{"compound": "tetragonal AgPdLa4", "space_group": "P4/mcc, no. 124", "method": "r2SCAN", "field gradient Vzz (La) [×10²¹ V/m²]": -10.8, "field gradient's asymmetry (La)": 0.74, "quadrupole coupling size (La) [MHz]": 53.7, "highest NQR line (La) [MHz]": 10.8, "field gradient Vzz (Pd) [×10²¹ V/m²]": -2.75, "field gradient's asymmetry (Pd)": 0.00}
{"compound": "AlCrS3", "space_group": "Pnma", "method": "r2SCAN", "Neel temperature [K]": 40, "fastest magnon speed [km/s]": 1.5}
{"compound": "trigonal Ir2Ba4O9", "space_group": "P-3m1, no. 164", "method": "r2SCAN", "spin wave stiffness [meV Å²]": 170, "exchange stiffness [pJ/m]": 1.1}
{"compound": "La2ScGe2", "space_group": "P4/mbm", "method": "r2SCAN", "universal anisotropy index": 0.49}
{"compound": "WSe2", "space_group": "P-6m2", "method": "HSE06+SOC", "undoped carriers of each sign (600 K) [per cm³]": 9.4e+13}
{"compound": "CsLiPuCl4", "space_group": "P21/m", "method": "r2SCAN+rVV10 shifted to the HSE06 gap", "direct absorption at 589 nm [per μm]": 5.6}
{"compound": "trigonal GeSb2Te4", "system": "neutral Vac_Sb defect, Sb-rich conditions", "method": "r2SCAN+rVV10", "remark": "ends as Ge on Sb's site, 4.4 Å from a vacancy of Ge", "formation energy [eV]": -0.03}
{"compound": "tetragonal AuPt4La2Ge3", "space_group": "P-4m2, no. 115", "system": "197Au Mössbauer spectrum", "method": "r2SCAN", "quadrupole splitting (Au) [mm/s]": 1.20, "field gradient Vzz (Au) [×10²¹ V/m²]": 11.3, "field gradient's asymmetry (Au)": 0.00}
{"compound": "PrBi2O4I", "space_group": "P4/mmm", "method": "r2SCAN", "remark": "4f levels left out", "calculated band gap with spin-orbit coupling [eV]": 1.21, "calculated least direct gap with spin-orbit coupling [eV]": 1.40}
{"compound": "orthorhombic Sn2ZnO5", "space_group": "Cmcm, no. 63", "system": "Cl_O defect, 4c site at fractional coordinates (0, 0.78, 0.25), growth optimized for forming this defect", "method": "r2SCAN with HSE06 band edges", "formation energy with Fermi level at valence band top (charge +1) [eV]": -1.37, "formation energy with Fermi level at valence band top (charge 0) [eV]": 1.35}
{"compound": "triclinic VNbCa2O6", "space_group": "P-1, no. 2", "method": "r2SCAN", "Neel temperature [K]": 90, "mean field temperature [K]": 120, "Curie Weiss temperature [K]": -131, "magnon bandwidth [meV]": 36, "fastest magnon speed [km/s]": 19, "slowest magnon speed [km/s]": 13}
{"compound": "tetragonal ZnSr2Ba", "space_group": "P4mm, no. 99", "method": "r2SCAN", "states at the Fermi level per eV per atom of its element (Ba 5d)": 0.88, "states at the Fermi level per eV per atom of its element (Sr 4d)": 0.56, "states at the Fermi level per eV per atom of its element (Zn 3d)": 0.006}
{"compound": "Ta4CoP", "space_group": "P4/mcc", "method": "r2SCAN", "lowest plasmon [eV]": 19.71, "width of hyperbolic range [eV]": 0.00}
{"compound": "chalcopyrite GaAgSe2", "system": "based on the r2SCAN crystal structure", "method": "G0W0 from r2SCAN", "calculated least direct gap [eV]": 1.66, "observed": "band gap 1.8 eV (chalcopyrite, 298 K, direct)"}
{"compound": "trigonal Zr2HfSe6", "space_group": "P-3m1, no. 164", "method": "r2SCAN+rVV10 and r2SCAN", "hole polaron mass [m_e]": 0.87}
{"compound": "trigonal Gd2CBr2", "space_group": "P-3m1, no. 164", "method": "r2SCAN+SOC", "magnetic anisotropy constant [MJ/m³]": -0.58, "magnetic anisotropy energy [meV per magnetic atom]": -0.22}
{"compound": "beta-Si3N4", "system": "C_N-O_N complex", "method": "r2SCAN", "remark": "the host may rearrange around C_N–O_N(-2); C_N–O_N(-1) is lower with its parts further apart", "metastable transition level above valence band (-1/-2) [eV]": 3.64}
{"compound": "Fe6IrGe", "space_group": "R-3m", "system": "193Ir Mössbauer spectrum", "method": "r2SCAN", "quadrupole splitting (Ir) [mm/s]": -0.48, "field gradient Vzz (Ir) [×10²¹ V/m²]": -3.09, "field gradient's asymmetry (Ir)": 0.00}
{"compound": "trigonal NiAg2Rb3F9", "space_group": "P-3m1, no. 164", "method": "HSE06", "sizes of the largest moments within atomic spheres (Ni) [μB]": 1.71, "sizes of the largest moments within atomic spheres (Ag) [μB]": 0.61, "sizes of the largest moments within atomic spheres (F) [μB]": 0.15}
{"compound": "orthorhombic In3Ir2Sr", "space_group": "Cmcm, no. 63", "system": "193Ir Mössbauer spectrum", "method": "r2SCAN", "quadrupole splitting (Ir) [mm/s]": -2.49, "field gradient Vzz (Ir) [×10²¹ V/m²]": -16.0, "field gradient's asymmetry (Ir)": 0.23}
{"compound": "Ba4TiRe2O12", "space_group": "R-3m", "method": "r2SCAN", "mean spins with what they induce (Re) [μB]": 1}
{"compound": "monoclinic RhLa4Ge", "space_group": "P21/m, no. 11", "method": "r2SCAN", "energy above hull [meV/atom]": 78, "states at Fermi level [per eV per atom]": 0.87, "unenhanced Sommerfeld coefficient [mJ/(mol K²)]": 12.24}
{"compound": "C", "space_group": "Fd-3m", "system": "As on C's site next to As on C's site", "method": "HSE06", "remark": "As_C–As_C(0) is lower with its parts further apart", "binding energy (positive if they attract) (between neutral defects) [eV]": -0.37}
{"compound": "Mg4CdSe5", "space_group": "P3m1", "method": "r2SCAN+rVV10 and r2SCAN", "electron Frohlich coupling": 0.795, "electron polaron binding [meV]": 30, "electron polaron mass [m_e]": 0.31}